DFT results

When Cs5Cd2F9 in #139 is calculated with HSE06, the calculated minimum direct band gap is 6.55 eV.
We ran HSE06 on Ba3AsAt3 in P21/m and found that its calculated minimum direct band gap is 2.18 eV.
We ran r²SCAN+U on CdVF4 in #65 and found that its calculated minimum direct band gap is 0.41 eV.
When Au7P10I in #162 is calculated with PBE, the calculated minimum direct band gap is 0.62 eV.